Computed values

At the r2SCAN level, PtNi2 (P21/m) shows a total magnetic moment per atom of 0.67 μB per atom.